{"compound": "TiC", "space_group": "#225", "system": "manganese dopant on a carbon site, element-rich limits at μi = μi(pure element) or where a vacancy formation energy reaches zero, other compounds neglected", "method": "optB86b-vdW on r2SCAN geometries", "remark": "not checked against measurements", "solution energy of Mn under Ti-rich conditions, relative to bulk Mn [eV]": 4.34, "solution energy of Mn under C-rich conditions, relative to bulk Mn [eV]": 5.20}
{"compound": "the sublimation 1/4 Zn4(OtBu)4(Et)4(s) → ZnC6H14O(g)", "system": "molecular crystal, space group P-1, 2 formula units per primitive cell, an ordered model of a disordered crystal", "method": "rev-vdW-DF2", "remark": "this method missed its lab check on differences between like compounds; this functional's sublimation energies depend on the pseudopotentials", "electronic sublimation energy (no vibrational corrections) [kJ/mol]": 147.8, "latent heat of sublimation at 298 K, estimated by subtracting 2RT from the static energy [kJ/mol]": 142.8}
{"compound": "reaction cyclo[CH2CH2CH2CHCHCH]* → chd* + H* on Si-terminated C49-TiSi2(021) (axes a < c < b)", "system": "chd: 1,3-cyclohexadiene", "method": "rev-vdW-DF2", "remark": "this method missed its lab check; the surface itself rearranges", "activation energy from the adsorbed reactant [eV]": 1.16}
{"compound": "transition state in the aqueous oxidation of the Si-Si bond of SiH2(SiH3)-SiH3 (a cluster model of silicon) by HOCl", "system": "3 further explicit waters, etchant at 1 mol/L, one-step oxidation; at this point: 2 Si-O bonds form, Si-Si breaks, O-Cl breaks and 2 H transfers", "method": "ωB97M-V/SMD//B3LYP-D4", "Wiberg bond index of the Si–Si bond to the leaving group": 0.79, "partial charge on the central Si from IAO population analysis [e]": 0.15, "IAO charge on the leaving Si [e]": 0.60, "Si-O Wiberg bond order (forming bond)": 0.11}
{"compound": "gaseous PtO3", "system": "name: platinum trioxide", "method": "ωB97X-D3(BJ)", "zero-point energy [eV]": 0.218}
{"compound": "initial complex of IrF6 with BH3 on the gas-phase ligand-exchange pathway to IrHF5 + BH2F", "system": "quartet PES", "method": "PW6B95-D3(BJ)//ωB97X-D3(BJ)", "remark": "not checked against measurements; strong spin-orbit coupling is left out", "ΔH_298 with respect to the isolated reactants [kJ/mol]": -87.2}
{"compound": "(0001) LaF3 surface", "system": "ligand transfer F* + SiBr4 → Br* + SiFBr3, which hands Br to a top La atom (originally bonded to 9 F), 1.33 nm² supercell", "method": "RPBE//r2SCAN+rVV10", "remark": "not checked against measurements", "reactant adsorption energy before reaction (negative means binding) [eV]": 0.34, "reaction energy from the separated reactants to the separated products [eV]": -0.41, "reaction energy to the adsorbed products, referenced to the separated reactants, excluding desorption [eV]": -0.06, "energy to desorb the gaseous product [eV]": -0.35}
{"compound": "SiH3(NMe2) adsorbed on Ge(100)-(2×1), with one Cl on each dimer atom", "system": "coverage 0.78 per nm², intact", "method": "RPBE-D3//r2SCAN+rVV10", "remark": "not checked against measurements; at best metastable, as a reacted form is lower in r2SCAN+rVV10", "E_slab+ads − E_slab − E_ads,free [eV]": -0.32}
{"compound": "hydroxylated α-Al2O3(0001), with 15.3 bridging OH per nm²", "system": "loss peak (mostly the O-H stretch of OH bonded to two Al; the lower in wavenumber of 2 such) in the infrared difference spectrum (after less before, reacting groups only, field normal to the surface, 20 cm-1 line width) of the step O-H* + MoF6 → O-MoF5* + HF, 1.4 nm² cell", "method": "r2SCAN+rVV10", "remark": "not checked against measurements; the product may have lower forms", "IR intensity loss per cell (equivalent single line of the same peak height) [km/mol]": 2.3}
{"compound": "amorphous In-Ga-Zn-O (In:Ga:Zn = 10:1:1)", "system": "O atom (neighbours Zn at 2.10 Å (which has 5 O), In at 2.10 Å (5 O), In at 2.20 Å (5 O), In at 2.27 Å (6 O); 2.49 Å from the defect) at interstitial H (charge 0; as H on metal; nearest metals Zn at 1.8 Å, In at 2.4 Å, Ga at 2.7 Å, In at 3.0 Å and Ga at 3.1 Å)", "method": "LAK on r2SCAN geometries", "remark": "a learned potential made the glass; this form is never the stable one in HSE06", "atomic s spin population ρs in the PAW sphere [electrons]": 0.002, "p-orbital spin population in the atom's PAW sphere [electrons]": 0.065}
{"compound": "gas-phase dissociative electron attachment e⁻ + Si(iPr)F3 → SiF3 + iPr⁻", "method": "CCSD(T)//ωB97X-D3(BJ)", "remark": "not checked against measurements", "reaction threshold energy from thermochemistry at 0 K [eV]": 4.27}
{"compound": "Sc-doped polar orthorhombic Hf0.5Zr0.5O2 (Pca2₁) with Sc on 6.25% of cation sites and charge-compensating vacancies on 1.56% of O sites", "system": "biaxially strained (0%) (001) film, single Hf15Zr15Sc2O63 SQS, coherent polarization reversal by exchange of the polar and nonpolar spacer layers", "method": "LDA", "remark": "the same calculation in r2SCAN+rVV10 missed its lab check; real films switch at far lower fields", "forward-switching intrinsic Ec, from the steepest gradient of the energy–polarization path [MV/cm]": 11.1, "intrinsic Ec from the steepest slope of the path (backward) [MV/cm]": 10.2}
{"compound": "gas-phase reaction RuH2(PF3)4 → RuH2(PF3)3 + PF3", "method": "a collision-limit estimate on PBE0-D3(BJ)", "remark": "not checked against measurements", "upper-bound log10 k(p→∞) at 200 °C, with k in s⁻¹": -2.2, "upper-bound log10 k(p→∞) at 300 °C, with k in s⁻¹": 1.5, "upper-bound log10 k(p→∞) at 400 °C, with k in s⁻¹": 4.1}
{"compound": "gaseous HfS", "system": "name: hafnium monosulfide", "method": "binary-encounter-Bethe (BEB) theory on Hartree-Fock orbitals with an ωB97M-V threshold", "remark": "not checked against measurements; Hartree-Fock's electronic state may differ from DFT's", "maximum total electron-impact ionization cross section [Å²]": 10.2, "electron kinetic energy at the ionisation cross-section peak (E_peak) [eV]": 50}
{"compound": "the aqueous cleavage of the Si-N bond of Si(NHSiH3)3-NH2 (a cluster model of silicon nitride) by NH2O⁻", "system": "3 further explicit waters, etchant at 1 mol/L, associative path", "method": "r2SCAN-D4/SMD//B3LYP-D4", "remark": "this method missed its lab check", "G(reactant complex) − G(separated reactants) at 25 °C [kJ/mol]": 11.4, "activation free energy from the separated reactants to the first transition state (Si–O bond formation) at 25 °C [kJ/mol]": 57.4, "G_rel of the 1st intermediate (adduct, T = 25 °C, referenced to separated reactants) [kJ/mol]": 41.5, "relative Gibbs energy of TS2 (hydrogen transfer, 25 °C, separated reactants as zero) [kJ/mol]": 39.9, "free energy of intermediate 2 (an adduct) with respect to the isolated reactants at 25 °C [kJ/mol]": 34.0, "Gibbs energy of the third activated complex (Si-O bond forming) minus the summed Gibbs energies of the individual reactants at 25 °C [kJ/mol]": 63.2}
{"compound": "amorphous form of InGaZnO4", "system": "Zn atom (neighbours O at 1.97, 1.98, 2.05, 2.25 and 2.29 Å; nearest metal Ga at 2.92 Å), non-defective cell, melt-quench realization 4", "method": "r2SCAN ΔSCF", "remark": "not checked against measurements; a learned potential made the glass", "Zn 2p core-level binding energy shift relative to the Zn average in the defect-free film [eV]": 0.16}
{"compound": "SiO2 on Si0.75Ge0.25(001) strained to Si", "system": "Ge atom (bonded to 3 Si at 2.37 to 2.42 Å and 1 Ge at 2.38 Å; 3.9 Å from the defect's centre; 4.9 Å into the Si0.75Ge0.25 from the interface) at a Si vacancy (charge -2; 4.8 Å into the Si0.75Ge0.25 from the interface) in a stack", "method": "HSE06", "remark": "one small model of the interface; the alloy is an ordered stand-in", "Ge IAO charge (ground state) [e]": -0.09}
{"compound": "wz-AlN:Li,Si with 4.17% Li and 8.33% Si as percentages of all cation sites", "system": "no applied stress, one SQS realization with cell contents Al42Si4Li2N48", "method": "HSE06", "clamped static relative permittivity perpendicular to the c axis": 7.87, "static k value along c at fixed strain": 9.33}
{"compound": "regular Hf-O bonding site near the all-amorphous interface of HfO2 on InGa3Zn2O8", "system": "3.0 Å into the amorphous HfO2 from interface 1, total charge 0, reaction: Hf-O + H2O → Hf-OH + H-O", "method": "HSE06", "remark": "one path at one site in one model; an end point may not be fully relaxed; may include a change elsewhere in the stack; the path dips below its start; the reactants have a lower arrangement; not checked against measurements", "energy change from the isolated neutral site and gaseous H2O to the initial state [eV]": 0.32}
{"compound": "amorphous indium gallium oxide with an atomic In:Ga ratio of 1:5", "system": "Ga atom (neighbours O at 1.77, 1.83 and 1.93 Å; H at 1.75 Å; nearest metal Ga at 3.14 Å; 1.75 Å from the defect) with the most spin in its sphere at an O vacancy holding two H (charge +1; as H2; the missing O was bonded to 1 In and 2 Ga; nearest metals Ga at 1.9 Å, Ga at 2.2 Å, In at 2.4 Å, Ga at 3.3 Å and Ga at 3.6 Å)", "method": "HSE06 on r2SCAN geometries", "remark": "not checked against measurements; a learned potential made the glass; this method's Ga and In couplings were 30 to 70% too small in two measured radicals; the isotropic part lacks core polarization; this form is never the stable one in HSE06", "⁶⁹Ga isotropic hyperfine coupling constant [MHz]": 1309, "⁶⁹Ga hyperfine tensor principal component with the smallest absolute value [MHz]": 1238, "intermediate-magnitude principal component of the gallium-69 hyperfine interaction [MHz]": 1240, "⁶⁹Ga hyperfine tensor eigenvalue of greatest magnitude [MHz]": 1449}
{"compound": "the gas-phase dissociative ionization e⁻ + Mo(O)H2 → MoH2 + O⁺ + 2 e⁻", "method": "CCSD(T)//ωB97X-D3(BJ)", "remark": "not checked against measurements; some of this molecule's thresholds have a large triples correction", "reaction threshold energy from thermochemistry at 0 K [eV]": 20.07}
{"compound": "dissociation step *CHCN → *CH + *CN on the (110) facet of Mo", "method": "optB88-vdW//rev-vdW-DF2", "remark": "not checked against measurements", "reaction energy with each species adsorbed separately [eV]": -0.98}
{"compound": "gaseous Si(NHSiMe3)", "system": "name: (trimethylsilylamido)silicon", "method": "ωB97X-D3(BJ)", "centre-to-ligand Si–N distance [Å]": 1.707}
{"compound": "[Cu(C3H6NO2)(H2O)] (solvent: water)", "system": "distorted T-shaped, singlet, ligand bound by 1 amine N and 1 carboxyl O; ligand, in any protonation state: L-alaninate", "method": "B3LYP-D4/C-PCM with no outer waters", "harmonic frequency of the highest-energy normal mode [cm⁻¹]": 3813}